Computed values

tetragonal HgTl₄Cl₄ (I4/m, no. 87); r2SCAN+rVV10 shifted to the HSE06 gap; calculated absorption edge offset above E_g: 0.11 eV; energy at which direct absorption first reaches 10 per micrometre: 3.25 eV; absorption coefficient at 589 nm from direct transitions: 0.00 per μm; η_max of an ideal 0.5 μm thick solar cell (direct transitions only): 7.5 %
trigonal ZnHgBaF₆ (P312, no. 149); HSE06 hybrid DFT; calculated electronic band gap: 4.97 eV
triclinic SnAu₂BaSeS₃ (P1, no. 1); r2SCAN+rVV10; average Bader volume per Ba atom: 28.4 Å^3; average Bader volume per Au atom: 26.6 Å^3; average Bader volume per Sn atom: 18.3 Å^3; average Bader volume per Se atom: 30.5 Å^3; average Bader volume per S atom: 27.6 Å^3
trigonal ThMnI₆ (P3̄1m, no. 162); r2SCAN+U+rVV10; total magnetic moment per atom: 0.00 μB/atom
tetragonal Sn₃Rh₄Sr₂Sb (P4̄m2, no. 115); r2SCAN meta-GGA; average Bader charge of Sr: 1.42 e; average Bader charge of Rh: -0.91 e; average Bader charge of Sn: 0.26 e; average Bader charge of Sb: 0.03 e
monoclinic OsHoSr₂O₆ (C2/m, no. 12); r2SCAN meta-GGA (remark: 4f levels left out); calculated electronic band gap: 0.93 eV
orthorhombic Zn₂Pt₅Ni (Pbam, no. 55); r2SCAN meta-GGA; average Bader volume per Ni atom: 10.3 Å^3; average Bader volume per Pt atom: 16.8 Å^3; average Bader volume per Zn atom: 9.7 Å^3
cubic AmCeRa₂O₆ (Fm3̄m, no. 225); r2SCAN meta-GGA; calculated smallest valence-to-conduction band separation at the same k-point: 0.97 eV; calculated energy gap including spin-orbit interaction: 0.87 eV